DFT results

compound  theory  E − E_start [eV]
Si: silicon with 1 Ge and 1 P added, and 3 Si removed, in charge state −2, structure 490dc4  Ours   (PBEsol)  -0.52